When the reaction O-H* + O-W(NtBu)2(NMe2)* → (O)2W(NtBu)2* + HNMe2 (later ligand exchange; following O-H* + W(NtBu)2(NMe2)2 → O-W(NtBu)2(NMe2)* + HNMe2; the grafted W is bonded to one O of the surface) on amorphous SiO2 with 4.1 OH per nm² (1.45 nm² cell) is calculated with r2SCAN+rVV10 (remark: this method missed its lab check on barriers; may be largely strain; one patch of a glass that a learned potential made), the Ea is 0.70 eV, the Ea,rev (from adsorbed products) is 0.71 eV and the ΔE‡_overall, largest rise from any state to a subsequent one, desorption step included is 0.77 eV.

When SiCl2I2* → SiClI2* + Cl* on the Si-terminated Mo3Si(110) surface is calculated with harmonic transition-state theory on RPBE//rev-vdW-DF2 (remark: the barrier may be too low, as DFT didn't follow the whole path), the log10 of the rate constant of the forward reaction in s⁻¹ at 200 °C is 7.9, the log10 of the rate constant of the forward reaction in s⁻¹ at 300 °C is 8.7, the log10 of the rate constant of the forward reaction in s⁻¹ at 400 °C is 9.2, the log10 of the site-normalized backward rate constant in s⁻¹ at unit coverages, 300 °C is 4.0 and the base-10 logarithm of the reactive sticking coefficient at 300 °C is -3.9.

We ran r2SCAN + a Boltzmann size-effect model on CaNiN (calcium nickel nitride) in P42/mmc ((100) surface orientation, [010] transport direction, no grain boundaries, purely diffuse surface scattering) (remark: not checked against measurements; its bulk resistivity comes from a calculation that missed its lab check) and found that its electrical resistivity at T = 295 K for a square cross-section interconnect line with 5 nm width is 6.80 μΩ-cm, its electrical resistivity at T = 295 K for a square cross-section interconnect line with 10 nm width is 4.78 μΩ-cm and its electrical resistivity at T = 295 K for a square cross-section interconnect line with 20 nm width is 3.73 μΩ-cm.

We ran r2SCAN-D4//ωB97X-D3(BJ) on the gas-phase dissociation ZrCl3(OtBu) → ZrCl3 + OtBu (remark: not checked against measurements) and found that its BDE at 0 K is 5.01 eV.

When an O atom (bonded to 1 In, 1 Ga and 2 Zn; to 3 In and 1 Ga without the defect; 3.79 Å from the defect) at an O vacancy holding one H (charge -1; as H on metal; the missing O was bonded to 3 In and 1 Zn; nearest metals In at 2.0 Å, In at 2.1 Å, Zn at 2.3 Å, In at 2.5 Å and Zn at 3.3 Å) in amorphous In-Ga-Zn-O (In:Ga:Zn = 2:1:1) is calculated with DFT-r2SCAN (remark: such values missed their lab check; a learned potential made the glass; it may ionize in a larger cell; metals trap two of the electrons, and in HSE06 such forms are almost never as stable as charge +1; includes a lasting rearrangement of the glass), the ¹⁷O QCC (C_Q) is 2.67 MHz and the EFG tensor asymmetry is 0.65.

When monoclinic (P21/c) HfO2 with In on 12.5% of the cation sites and Nb on 12.5% of the cation sites (stress-free, one quasi-random Hf24In4Nb4O64 cell) is calculated with DFT (LDA), the mean static relative permittivity at constant strain is 19.1, the lowest eigenvalue of the clamped static dielectric tensor is 15.3, the middle eigenvalue of the static dielectric tensor at fixed strain is 20.3 and the highest principal static k value at fixed strain is 21.7.

We ran rev-vdW-DF2 on r2SCAN+rVV10 geometries on the reaction Se-Se + HF → Se-F + H-Se of one molecule with one Se-Se bond in GeSe2 glass (at one 2.31 Å bond picked as typical, with the attacked Se bonded to 1 Se and 1 Ge, and the leaving Se to 1 Se and 1 Ge at an angle of 100° to the bond) (remark: barely checked against measurements; a learned potential made the glass; probably about 0.2 eV too low, to judge by coupled cluster on molecules; the attacked bond doesn't fully break) and found that its TS energy (relative to the isolated molecule and bare glass) is 1.56 eV and its activation energy relative to the molecule's lowest-energy state next to the bond is 1.93 eV.

When ZrO2 in the polar orthorhombic Pca2_1 structure with Gd replacing 3.12% and Sc replacing 3.12% of the cations, charge-balanced by vacancies on 1.56% of the O sites (zero stress, single Zr30GdScO63 SQS, homogeneous polarization switching via the tetragonal phase) is calculated with r2SCAN+rVV10 (remark: 4f levels left out), the transition-state cell volume normalized per cation site is 34.12 Å3 and the computed bandgap energy (at the transition state) is 4.09 eV.

When the aqueous cleavage of the Al-O bond of [Al(OH)3-OSi(OH)3]⁻ (a cluster model of a silicate of Al) by H2O2 (keeping its O-O bond) (3 extra explicit H2O, [etchant] = 1 M, incoming ligand coordinates to the metal first) is calculated with ωB97M-V/SMD//B3LYP-D4 (remark: this method missed its lab check; includes the metal's uptake of water; the metal may hold too few waters; forms with a further bridge, which can be much lower, were left out), the relative electronic energy of the pre-reactive complex (separated reactants set to zero) is -71.6 kJ mol⁻¹, the electronic energy of TS1 (Al–O bond formation and 3 H transfers) relative to the separated reactants is 3.4 kJ mol⁻¹, the relative electronic energy of IM1 with the bond uncleaved and a new non-water group on the metal center (separated reactants as zero) is -63.7 kJ mol⁻¹, the electronic energy of TS2 (2 H transfers) relative to the separated reactants is 2.7 kJ mol⁻¹, the Eel(INT2) − Eel(separated reactants) with the bond intact and a new non-H2O ligand on the metal is -21.2 kJ mol⁻¹ and the electronic energy of the third transition state (Al–O bond breaking) with respect to the separated reactants is -16.2 kJ mol⁻¹.

We ran B2GP-PLYP-D3(BJ)//ωB97X-D3(BJ) on Cl⁺ fragment ion production via e⁻ + RhFCl → RhF + Cl⁺ + 2e⁻ in the gas phase (remark: not checked against measurements) and found that its thermochemical threshold at 0 K is 16.35 eV.

When O vacancy with added N near the amorphous Al2O3/amorphous InGaZn4O7 interface (2.2 Å into the a-InGaZn4O7 from interface 1) is calculated with DFT-HSE06 (remark: one site in one model; the glass itself may hold the carrier; this method missed its lab check), the defect level (0/-1) above EV of a-InGaZn4O7 is 1.75 eV.

When tetragonal (P4mm) PbTiO3(001) sandwiched between short-circuited Pt(001) electrodes (16 cation planes thick, ending in TiO2 below and PbO above, fcc Pt strained to fit the film, abrupt single-domain model, polarized away from the top interface, planes counted from the interface that the polarization points away from) is calculated with r2SCAN+rVV10 (remark: not checked against measurements), the local density of states at the Fermi energy in cation plane 1 is 0.13 per eV per cation, the local density of states at the Fermi energy in cation plane 2 is 0.032 per eV per cation, the local density of states at the Fermi energy in cation plane 3 is 0.0060 per eV per cation, the local density of states at the Fermi energy in cation plane 4 is 0.0014 per eV per cation, the local density of states at the Fermi energy in cation plane 5 is 0.00026 per eV per cation and the local density of states at the Fermi energy in cation plane 6 is 7.1e-05 per eV per cation.

We ran rev-vdW-DF2 on the decomposition of adsorbed SiH2N(C(CH3)(NCH3))(CH3) to adsorbed N,N'-dimethylacetamidinate and adsorbed SiH2 over Ru(10-15) (Me-amd: N,N'-dimethylacetamidinate) (remark: this method missed its lab check; further bonds break past the saddle) and found that its activation barrier relative to the adsorbed reactant is 0.24 eV.

We ran harmonic transition-state theory on RPBE//rev-vdW-DF2 on the reaction CH3C(CH)O* → CH3C(C)O* + H* on Co(0001) and found that its log10 of the rate constant of the forward reaction in s⁻¹ at 200 °C is 8.1, its log10 of the rate constant of the forward reaction in s⁻¹ at 300 °C is 9.1, its log10 of the rate constant of the forward reaction in s⁻¹ at 400 °C is 9.9 and its log10 of the site-normalized backward rate constant in s⁻¹ at unit coverages, 300 °C is 9.0.

When the reaction Al(acac)* + 2 F* → AlF2(acac)(g) at the added Al atom (originally bonded to 5 F) on (01-12) face of α-AlF3 after addition of one AlF3 formula unit (1.92 nm² surface cell) is calculated with ωB97M-V//r2SCAN+rVV10 (remark: not checked against measurements; a state may be metastable), the E_des of the etch product is 3.03 eV.

We ran r2SCAN+rVV10 on the reaction O-GaMe2* + H2O → O-GaMe(OH)* + CH4 (co-reactant's ligand exchange; following O-H* + GaMe3 → O-GaMe2* + CH4; the grafted Ga is bonded to two O of the surface) on amorphous InGaZnO4 with 6.9 OH per nm² (1.16 nm² cell) (remark: one patch of a glass that a learned potential made; other bonds change too) and found that its zero-point vibrational contribution to the activation energy out of the adsorbed precursor state is -0.12 eV, its ΔE_ZPE of the TS with respect to the separated reactants is -0.01 eV and its change in zero-point energy from the separated reactants to the separated products is 0.06 eV.

We ran transition-state theory on PBE0-D3(BJ) on the gas-phase reaction SiH2(NHtBu)2 + NH3 → SiH2(NH2)(NHtBu) + tBuNH2 (remark: not checked against measurements; the barrier from the reactants' complex may be much higher) and found that its log10 of the reaction frequency per molecule (s⁻¹) in 100 Pa of co-reactant at 200 °C is -9.5, its log10 of the reaction frequency per molecule (s⁻¹) in 100 Pa of co-reactant at 300 °C is -7.5 and its log10 of the reaction frequency per molecule (s⁻¹) in 100 Pa of co-reactant at 400 °C is -6.1.

We ran r2SCAN+rVV10//rev-vdW-DF2 on decomposition of surface-bound CH2C(CH)CH to CH2CCH* and CH* on Ru/Si-terminated CsCl-type RuSi (110) (remark: the same calculation in rev-vdW-DF2 missed its lab check) and found that its activation barrier relative to the adsorbed reactant is 1.17 eV.

We ran PBE0-D3(BJ)/SMD//B3LYP-D4 with 12 explicit outer waters on the aqueous equilibrium C6H6O7²⁻ ⇌ C6H5O7³⁻ + H⁺ (ligand, in any protonation state: citrate) (remark: the method's mean absolute error on like measurements is 1.6 log units) and found that its acid ionization constant (pK_a) at 25 °C is 6.7.

We ran DFT-HSE06 on the point defect Ni_B in c-boron nitride (charge-state-specific ground-state geometry) (remark: not checked against measurements) and found that its lowest principal elastic dipole moment at charge -1 and EF = Ev (positive sign: defect expands the lattice) is 21.6 eV, its elastic dipole P_mid (intermediate eigenvalue, positive for outward expansion of the crystal), charge -1, EF = VBM is 21.6 eV and its largest elastic dipole eigenvalue at charge -1, Fermi energy at the valence-band maximum (positive if the lattice expands) is 28.8 eV.

We ran optB88-vdW//rev-vdW-DF2 on TiBr2 adsorbed on Al-terminated Al3Ti(110) (remark: the same calculation in rev-vdW-DF2 missed its lab check) and found that its ΔEf (vs. Ti(s), HBr(g), H2(g)) is -3.88 eV.

When the 180° domain wall parallel to (31-40) in CuBr (wurtzite, P6_3mc) (IDB* inversion domain boundary, kinks every 3½ unit cells, wall step by motion of these kinks, biaxial strain of -3% normal to the c axis) is calculated with r2SCAN+rVV10, the mean Cu bond length in the bulk-like region of a domain is 2.416 Å and the ⟨d(Cu)⟩ at the DW is 2.461 Å.

When a Ge dangling bond with three Ge back-bonds in the near-interface region of Ge(001) covered by GeO2, model 2 (0.2 Å into the Ge from interface 2, total charge 0, reaction: Ge• + H2 → Ge-H + H) is calculated with DFT-r2SCAN (remark: one path at one site in one model; the released atom ends up bonded, not free; not checked against measurements), the initial-state energy on the reaction path, measured from the bare neutral dangling bond and isolated H2 is 0.17 eV, the transition-state energy, ETS, with the bare neutral dangling bond and H2 in the gas phase as the energy zero is 1.59 eV, the formation energy of the final state from the neutral dangling bond and gas-phase H2 is 0.32 eV and the reaction energy for infinitely separated reactants and products is 1.64 eV.

We ran PBEsol ΔSCF on HSE06 geometries on a Si atom (bonded to 1 H at 1.46 Å and 3 O at 1.60 to 1.63 Å; 4.3 Å into the amorphous SiO2 from the interface) in a stack of SiO2 on strained Si0.75Ge0.25(110) lattice-matched in plane to Si (remark: atoms' shifts narrowly missed their lab check; one small model of the interface; the frozen core made Si's shifts 12% too large in test molecules; includes this model's interface dipole) and found that its ΔBE(Si 2p) vs. the Si0.75Ge0.25 interior mean is 2.89 eV, its initial-state contribution to the Si 2p core-level shift relative to the mean line inside the Si0.75Ge0.25 is 0.61 eV and its final-state contribution to the Si 2p core-level shift relative to the mean line inside the Si0.75Ge0.25 is 2.28 eV.

We ran DFT-r2SCAN on the point defect N_C in β-silicon carbide (charge-state-specific ground-state geometry) (remark: not checked against measurements) and found that its defect relaxation volume in charge state +1 at EF = E_VBM is -2.7 Å3, its relaxation volume in charge state +1 with the Fermi level at the conduction band minimum is -3.1 Å3, its formation energy shift per percent of tensile biaxial (001) strain, q = +1, at EF = EV is 52 meV/% and its formation energy change per unit tensile strain under [110] uniaxial stress, q = +1, EF at the valence band maximum is 27 meV/%.

When the reaction NMe3 → C3H8N* + H* (by C-H scission, with the H going to the surface's N; NMe3 = trimethylamine) on TiN (100), bare (1.16 nm² supercell) is calculated with r2SCAN+rVV10, the d(H–N) of the new bond in the product is 1.04 Å.

When a Si dangling bond (backed by three Si) near the interface of HfO2/nitrided SiO2 on Si(001) (interface 4 (lower Si(001) face in contact with SiO2), 0.5 Å into the Si) is calculated with HISS (remark: one site in one model; the same calculation in HSE06 failed its lab check), the effective correlation energy U_eff at charge state 0 is 1.16 eV.

When the Mg_In–Vac_In center in bixbyite indium oxide in Ia-3 (charge 0, spin 1, on the In site with 6 O at a mean 2.18 Å and the In site with 6 O at a mean 2.19 Å, about C1 symmetry, nucleus: In with 5 O at 2.09 to 2.16 Å, 2.97 Å from the atom with the most spin) is calculated with PBEsol on HSE06 geometries, the NQCC of ¹¹⁵In is 310 MHz and the spin density integrated over the atom's Voronoi cell is 0.003 electrons.

When a Ga atom (bonded to 5 O; 2.77 Å from the defect) at interstitial H (charge -1; as H on metal; nearest metals Ga at 1.6 Å, Ga at 2.5 Å, Ga at 2.8 Å, Ga at 3.0 Å and Ga at 3.3 Å) in amorphous Ga-Zn-O with Ga:Zn = 5:1 is calculated with DFT-r2SCAN (remark: such values missed their lab check; a learned potential made the glass; usually not the lowest form at this charge; the sign means little, as η is near 1), the ⁷¹Ga quadrupole coupling C_Q (eQV_zz/h) is -13.8 MHz and the EFG tensor asymmetry is 0.91.

We ran r2SCAN-D4//ωB97X-D3(BJ) on the gas-phase dissociative electron attachment e⁻ + RhCp(NCMe) → RhCp⁻ + MeCN (NCMe: acetonitrile) (remark: not checked against measurements) and found that its thermochemical threshold at 0 K is 0.60 eV.

We ran DFT-PBEsol on an anatase-type TiO2–SiO2 superlattice with (001) stacking (1/1 cation monolayers per period, unstressed, I-4m2 phase, axes as in the undistorted anatase cell, a ≤ b) (remark: the same calculation in r2SCAN+rVV10 missed its lab check) and found that its frequency of the a-polarised soft phonon is 382 cm⁻¹, its soft-mode frequency along the b axis is 382 cm⁻¹, its ω_soft (E ∥ c) is 460 cm⁻¹, its soft-mode fraction of the ionic dielectric constant along a is 0.24, its fractional soft-mode contribution to ε_ion along b is 0.24 and its Δε_soft/ε_ion along c is 0.63.

We ran harmonic transition-state theory on optB88-vdW//rev-vdW-DF2 on the reaction AlHCl2* → AlCl2* + H* on Al/Ir-terminated IrAl(110) (remark: the same calculation in rev-vdW-DF2 missed its lab check on barriers; a bond is so stretched that an adsorbate may be little more than its pieces) and found that its log10 of the rate constant of the forward reaction in s⁻¹ at 200 °C is 11.5, its log10 of the rate constant of the forward reaction in s⁻¹ at 300 °C is 11.8 and its log10 of the rate constant of the forward reaction in s⁻¹ at 400 °C is 12.1.